Simulation summary

We ran r2SCAN on Zn₃PCl₂I in Pm and found that its hole effective mass mh* harmonically averaged over directions is 0.425 m0.

We ran HSE06 on CuLi₂KO₂ in I4/mmm (remark: doubtful) and found that its hole effective mass mh* harmonically averaged over directions is 2.130 m0.